Simulation summary

compound	symmetry	system	functional	remark	result
Ba2Zr6O13	C2/m	neutral Ba vacancy, 42-atom cell	HISS	-	N(E) within ~0.4 eV of EF 0.010 states/eV per atom
RuIrNi2Al4	R-3m	-	DFT-LDA	-	N(E) within ~0.4 eV of EF 0.473 states/eV per atom
Y3Si	Pnma	neutral silicon monovacancy, cell size N_atoms = 32	r²SCAN	-	N(E) within ~0.4 eV of EF 1.123 states/eV per atom
Ba2MgRuO6	Fm-3m	Fe substituting for Mg, 1 in 4	r2SCAN+rVV10	not the ground state	N(E) within ~0.4 eV of EF 0.315 states/eV per atom; spin polarization P close to the Fermi level 93.82 %; total spin magnetic moment of the cell 14 μB; largest atomic spin magnetic moment 3.985 μB
TaMn4Rh	F-43m	titanium at the manganese position, substituted fraction x = 1/16	HISS	doubtful: the cell isn't fully relaxed	N(E) within ~0.4 eV of EF 0.491 states/eV per atom
In6P2As3Sb	P3m1	-	r2SCAN+SOC	-	N(E) within ~0.4 eV of EF 0.426 states/eV per atom
Ba6PtSb2	P31m	arsenic at the antimony position, substituted fraction x = 1/6	GGA-PBEsol	-	N(E) within ~0.4 eV of EF 0.925 states/eV per atom
HfZr4Se7Te3	P3m1	neutral Zr vacancy (site 4 of 4), 45-atom cell	MS1	-	N(E) within ~0.4 eV of EF 0.341 states/eV per atom
TaPt3	Pmmn	-	r2SCAN+D3(BJ)	-	N(E) within ~0.4 eV of EF 0.498 states/eV per atom
ScCu5Ga7	C2	neutral gallium monovacancy (next to 6 Cu, 7 Ga and 1 Sc), cell size N_atoms = 26	GGA-PBEsol	-	N(E) within ~0.4 eV of EF 0.305 states/eV per atom
Tl6Cd2BiSb	Pm	-	rMS-RPBEl	-	N(E) within ~0.4 eV of EF 0.466 states/eV per atom
Nb6WIr	Amm2	-	r²SCAN	-	N(E) within ~0.4 eV of EF 0.649 states/eV per atom
TaW4Mo	P-3m1	neutral Ta-on-W antisite (next to 3 Mo and 5 W), 36-atom cell	r2SCAN+D3(BJ)+SOC	-	N(E) within ~0.4 eV of EF 0.392 states/eV per atom
In3Se4	R-3m	silver at the indium position (3-fold site), substituted fraction x = 1/12	r2SCAN+rVV10	-	N(E) within ~0.4 eV of EF 0.160 states/eV per atom
WMoSi4C6	P3m1	neutral carbon monovacancy (site 5 of 6), cell size N_atoms = 48	r2SCAN+SOC	-	N(E) within ~0.4 eV of EF 0.310 states/eV per atom
Ca2Zn3Ga4Sn	C222	nickel at the zinc position (8-fold site), substituted fraction x = 1/9	BEEF-vdW	-	N(E) within ~0.4 eV of EF 0.294 states/eV per atom
TaW3S7Se	Pm	phosphorus at the sulfur position (site 5 of 7), substituted fraction x = 1/28	r2SCAN+D3(BJ)-ATM	-	N(E) within ~0.4 eV of EF 0.244 states/eV per atom
Zr3CoAl3Sn2	P31m	neutral antisite cobalt on the tin sublattice, cell size N_atoms = 27	r²SCAN	-	N(E) within ~0.4 eV of EF 0.470 states/eV per atom; spin polarization P close to the Fermi level 14.88 %; total spin magnetic moment of the cell 4.734 μB; largest atomic spin magnetic moment 1.225 μB
CaPtZnAl2	I4mm	gold at the zinc position, substituted fraction x = 1/9	HSE	-	N(E) within ~0.4 eV of EF 0.421 states/eV per atom
W3O8	P2/c	niobium at the tungsten position (site 1 of 2), substituted fraction x = 1/12	r²SCAN	-	N(E) within ~0.4 eV of EF 0.391 states/eV per atom
YCuAl2	C2/m	Ta substituting for Y (20-fold site), 1 in 9	AM05	-	N(E) within ~0.4 eV of EF 0.518 states/eV per atom
Sn3Ge4	P-1	neutral Sn interstitial, 28-atom cell	r²SCAN	-	N(E) within ~0.4 eV of EF 0.117 states/eV per atom
Ti3Ag2	I4/mmm	lead at the silver position, substituted fraction x = 1/18	DFT-LDA	-	N(E) within ~0.4 eV of EF 1.117 states/eV per atom
SrIrNiZn	R3m	neutral zinc monovacancy, cell size N_atoms = 32	HSEsol	-	N(E) within ~0.4 eV of EF 0.358 states/eV per atom
Y2HfPt3Si4	P-4m2	neutral yttrium monovacancy, cell size N_atoms = 30	r²SCAN	-	N(E) within ~0.4 eV of EF 0.373 states/eV per atom
Y2PtZn3	Pmm2	neutral Zn vacancy (next to 2 Pt and 1 Zn), 24-atom cell	GGA-PBEsol	-	N(E) within ~0.4 eV of EF 0.656 states/eV per atom
Rb4PtAs2	R-3m	-	OFR2	-	N(E) within ~0.4 eV of EF 0.694 states/eV per atom
A15 Cr3Ge	-	lead at the chromium position, substituted fraction x = 1/24	DFT-LDA	-	N(E) within ~0.4 eV of EF 0.844 states/eV per atom
Ti2ZnAl3	P63/mmc	neutral antisite aluminum on the zinc sublattice, cell size N_atoms = 36	r²SCAN	-	N(E) within ~0.4 eV of EF 0.588 states/eV per atom
VMo7	R-3m	neutral V-on-Mo antisite (site 2 of 3), 32-atom cell	GGA-PBEsol	-	N(E) within ~0.4 eV of EF 0.555 states/eV per atom
KBaTa2O6	I4/mmm	C substituting for O, 1 in 18	r2SCAN+D3(BJ)	-	N(E) within ~0.4 eV of EF 0.114 states/eV per atom
YFe6Ga6	Immm	neutral antisite yttrium on the iron sublattice (site 1 of 2), cell size N_atoms = 26	GGA-PBEsol	-	N(E) within ~0.4 eV of EF 0.670 states/eV per atom; spin polarization P close to the Fermi level -24.73 %; total spin magnetic moment of the cell 17.8 μB; largest atomic spin magnetic moment 2.169 μB